MACE-MPA-0 (machine-learned potential) gives CdSiAsP in I2_12_12_1, #24 an atomic volume of 23.2 Å³ per atom.

TASK predicts that Mg4KAs3 in R-3m, #166 has an orientationally averaged effective hole mass (harmonic average) of 0.476 m0.